Calculated properties

## a bilayer of MoSiGeN4 (N-Si-N-Mo-N-Ge-N from the bottom) on WSi2N4 in AbBcBbA AbBcBbA stacking, sites lettered from the bottom, anions in capitals, strained to a common lattice
HSE06-D3(BJ) on r2SCAN+rVV10 geometries results
remark: not checked against measurements
electrostatic potential step (vacuum above minus below): -583.5 mV

## adsorbed SiH$_3$Cl → adsorbed SiH$_3$ + adsorbed Cl on Co/Si-terminated CoSi(100) bearing 3.2 Me-amd ligands per nm², 1.56 nm² cell, Me-amd: N,N'-dimethylacetamidinate
r2SCAN+rVV10//rev-vdW-DF2 results
remark: the same calculation in rev-vdW-DF2 missed its lab check on clean surfaces' barriers; the surface itself rearranges; the layer rearranges into a higher form than its reference, and a lower one may exist; it may split as it lands; the layer has a lower arrangement that the search missed; the slab's lower magnetic state isn't used
activation barrier from the adsorbed reactant: 0.63 eV

## amorphous In-Ga-Zn oxide (In:Ga:Zn = 1:3:6), O atom (bonded to 2 Ga and 2 Zn; 3.25 Å from the defect) at an O vacancy (charge +2; the missing O was bonded to 4 Zn; nearest metals Zn at 2.1 Å, Zn at 2.6 Å, Zn at 2.8 Å, Zn at 2.9 Å and Ga at 3.5 Å)
HSE06 on r2SCAN geometries results
remark: such values missed their lab check; a learned potential made the glass
quadrupole coupling C_Q of ¹⁷O: 3.32 MHz

## oxygen-deficient Sr-doped rutile TiO$_2$ (1 Ti-site Sr and 1 O vacancy in 12 f.u.), energetically preferred among sampled configurations, mechanically free, P1 structure
DD-PBE0 on r2SCAN+rVV10 geometries results
remark: not checked against measurements; the rutile cell is probably only metastable; the rutile cell is partly reconstructed; the rutile cell can't hold a distortion that may lower it
theoretical band gap: 3.71 eV

## CF4 adsorbed on bare β-Si3N4(0001), coverage 0.67 per nm², intact
r2SCAN+rVV10 results
remark: not checked against measurements; the surface is metastable, as it has a lower form; at best metastable, as a reacted form is lower in r2SCAN+rVV10
adsorption energy (negative if bound): -0.42 eV

## SiO2 on Si3N4, added Se atom (bonded to 2 Si at 2.19 to 2.23 Å with an angle of 98°; 5.6 Å into the amorphous Si3N4 from the interface) at an N dangling bond (backed by two Si) with Se in place of the N (charge 0; 5.6 Å into the amorphous Si3N4 from the interface) in a stack
PBEsol ΔSCF on HSE06 geometries results
remark: atoms' shifts narrowly missed their lab check; one small model of the interface
difference of the Se 3d binding energy from that of gaseous H2Se (the solid's counted from the valence band maximum of amorphous Si3N4, and the gas's from the vacuum level): -8.62 eV

## gaseous SbCl2(NHtBu), name: (tert-butylamido)dichloroantimony
binary-encounter-Bethe (BEB) theory on Hartree-Fock orbitals with an ωB97M-V threshold results
remark: this method missed its lab check
peak total electron-impact ionization cross section: 22.5 Å²

## IrO$_2$ (iridium oxide) in No. 136, rhodium diffusion by exchange with a vacancy, replacing iridium, with an iridium-site vacancy as its partner
DFT-r2SCAN results
Bader charge of Rh (in the lowest state): 1.60 e
magnetic moment of Rh (in the lowest state): 0 μB
relaxation volume (in the lowest state): -4.4 Å³
shortest Rh-O distance (in the lowest state): 1.97 Å

## ordered AlSb$_{0.5}$As$_{0.5}$ in No. 115, vanadium atom occupying an aluminum lattice site, atomically ordered alloy
r2SCAN+rVV10 results
unpaired electrons (charge 0): 2
unpaired electrons (charge -1): 3
local moment on the V atom (charge 0, in its PAW sphere): 2.05 μB
local moment on the V atom (charge -1, in its PAW sphere): 2.49 μB

## short-circuited Pt(111)/wurtzite Al$_{0.67}$Sc$_{0.33}$N(0001)/Pt(111) capacitor, 8 cation planes thick, ordered alloy with zigzag chains of the rarer cation, fcc Pt strained to fit the film, abrupt single-domain model, with 1 N removed and 1 O added for each outermost cation at its top interface
r2SCAN+rVV10 results
remark: not checked against measurements; a band edge is near the Fermi level in r2SCAN+rVV10, so carriers may spill into the film
difference between the polarities in the two interfaces' mean electron barrier (polarized up minus down): -1.27 eV

## Al(CH$_3$)$_2$Cl$_2$/NiAl(100) (Al-terminated)
r2SCAN+rVV10//rev-vdW-DF2 results
remark: the same calculation in rev-vdW-DF2 missed its lab check; some starts fell apart, so it may be short-lived
formation energy (against Al(s), CH4(g), HCl(g) and H2(g)): -3.55 eV

## titanium aluminum nitride (Ti$_2$AlN) in No. 194, F$_{i}$ migration, along the fastest axis, which lies in the (001) plane, F$_2$ pressure of 1 bar, dilute-solution approximation, ignoring compound phases
PBEsol + harmonic transition-state theory on rescaled r2SCAN geometries and vibrations results
remark: not checked against measurements; one saddle of the network is mostly a move of host atoms, with an assumed prefactor; beyond the dilute limit, so only a formal value
log10 of the permeability in atoms/(m s) (100 °C): 35.4
log10 of the permeability in atoms/(m s) (400 °C): 27.7
log10 of the permeability in atoms/(m s) (800 °C): 24.3